EuRh₂ [Fd3̄m]
functional: PBEsol+U
density of states within about 0.2 eV of the Fermi level: 1.390 states/eV per atom
spin polarisation near the Fermi level: 46.36 %
largest spin moment on one atom: 6.690 μB

CaTiPb₂O₆ [F4̄3m]
functional: DFT (PBEsol)
median energy of the optical transitions: 5.292 eV